PH3 on Si(111) terminated by one F atom per surface Si atom, coverage 0.87 per nm², intact by r2SCAN+rVV10 (remark: not checked against measurements; an idealized termination) => adsorption energy (negative if bound) -0.21 eV